First-principles data

With PBE+U, we obtain for Eu₂Ni₅C₃ (space group P4/mbm, No. 127) a maximum site-projected spin moment of 6.690 μ_B.
With PBEsol, we obtain for RuNi (space group P4/mmm, No. 123) (-1.5% uniaxial strain along [100]) (remark: without LO-TO splitting) a maximum zone-center phonon frequency (no LO-TO splitting) of 244 1/cm.
Calculations on rhombohedral Sb2Se3 (space group R-3m) with MACE-MPA-0+D3(BJ) (machine-learned potential) yield a min. optical phonon freq. at Γ (imag. as negative) of 56.28 1/cm.
With r2SCAN, we obtain for Sc₃Al₂BN₆ (space group C2/m, No. 12) (remark: doubtful) a conduction-band effective mass of 0.53 m_0.
Calculations on VNiGe (space group Pnma, No. 62) with PBE yield a cell length a of 6.090 Å, a unit-cell parameter b of 3.633 Å and a lattice parameter c of 7.108 Å.
With MEAM (force field), we obtain for CoCu3 (space group Cmmm) (+3% biaxial strain in the (001) plane) a volume per atom of 12 Å³ per atom.
Calculations on PdNiIn₂ (space group P2₁/m, No. 11) with SevenNet-l3i5 (machine-learned potential) yield a volume per atom of 18 Å³ per atom.
Calculations on Cd₇ZnS₄Te₄ (space group R3m, No. 160) with PET-OMat-S (machine-learned potential) yield a C44 of 12.44 GPa.
With PBEsol, we obtain for PdFe (space group Pm3̄m, No. 221) (remark: not the ground state) an electronic density of states near the Fermi level (within about 0.2 eV) of 1.444 states/eV per atom, a degree of spin polarisation around EF of -86.26 % and a maximum site-projected spin moment of 3.033 μ_B. When PdFe (CuAuI type, P4/mmm) is measured, the ordered moment is 2.85 μB (for Fe).
Calculations on ordered W₀.₅Mo₀.₅Se₂ (space group P6̄m2, No. 187) (+0.8% biaxial strain in the (0001) plane) with TASK (remark: doubtful) yield a conduction-band effective mass of 0.73 m_0.
With PBEsol, we obtain for CaS3 (space group Pmm2) (at 2 GPa) (remark: doubtful: the k-mesh, or the interpolation on it, may be too coarse) a volume per atom of 20 Å³ per atom.
With PBE0@PBE, we obtain for MgZnGe₂O₄ (space group Pm, No. 6) a theoretical VBM–CBM gap of 3.9 eV.
With MACE-MPA-0 (machine-learned potential), we obtain for LuTaO₄ (space group I4̄m2, No. 119) an incompressibility of 170 GPa.
With PBE, we obtain for ordered Hf₀.₅Ti₀.₅O₂ (space group P2/c, No. 13) (+1.6% biaxial strain in the (001) plane, other dimensions held) an E(ε) − E(0) of 7.780 meV/atom and a mean in-plane stress (negative in compression) of 6.617 GPa.
With PBE+D3(BJ), we obtain for Na₂SrSnO₄ (space group P6̄m2, No. 187) (-0.8% uniaxial strain along [0001]) a theoretical VBM–CBM gap of 0.3 eV.
Calculations on BaSrHf2O6 (space group P4/mmm) (+2% uniaxial strain along [110], other dimensions held) with r2SCAN yield a theoretical min. direct gap of 4.405 eV.